Calculated properties

Mg2NbN3 (C2/c) by r2SCAN → magnetic moment 0.00 μB per atom
ThMnSiN (P4/nmm) by r2SCAN → cell volume per atom 18.0 Å³ per atom